Calculated properties

With rev-vdW-DF2, we obtain for CH3C(O)O adsorbed on Rh(211) (remark: this method missed its lab check) a formation energy relative to CH4(g), H2O(g) and H2(g) of 1.01 eV.

With rev-vdW-DF2, we obtain for CHCHCHCH adsorbed on Ru(0001) (remark: this method missed its lab check) a ΔEf [CH4(g)/H2(g) reference] of 2.75 eV.